First-principles data

When Zr8AgAuIn2 in C2/m is calculated with DFT (LDA) (remark: doubtful: it includes the strain energy of another functional's geometry), the ΔH_mix relative to Zr₄AgIn (Cmmm) and Zr₄AuIn (Cmmm) is 0.133 meV/atom.